A neutral helium interstitial defect (He_i) in GaMnLa3Se7 [P63, hexagonal] (24-atom cell) was studied in r2SCAN (remark: not the ground state), where its net spin moment of the cell equals 10 μB and its largest spin moment on one atom equals 4.343 μB.